First-principles data

compound  symmetry  system  theory  remark  highest zone-center phonon frequency [cm⁻¹]
UCuSb  P6₃/mmc, #194  -  PBEsol  doubtful: this method may have relaxed the cell to another structure than the given one; without LO-TO splitting  152
Mo₄Al₃  Fmmm, #69  -  EAM (force field)  doubtful: it relaxed to a cell whose proportions differ from the given one's by over 8%; without LO-TO splitting  273
B2 RuGa  Pm3̄m, #221  (001) in-plane biaxial strain of +0.75%  PET-OMAD-S (machine-learned potential)  without LO-TO splitting  219
HgMg6Te7  I-4m2  -  MACE-MPA-0 (machine-learned potential)  without LO-TO splitting  251
KCd2Hg2As3  R-3m  -  MACE-MPA-0 (machine-learned potential)  without LO-TO splitting  152
Nb₆NiAg  Pm3̄, #200  -  PBEsol  without LO-TO splitting  258
UTi₂  Fd3̄m, #227  -  PBEsol  without LO-TO splitting  300
Nb₂Ru₂GeSi  Pmc2₁, #26  -  PET-OMat-S (machine-learned potential)  without LO-TO splitting  401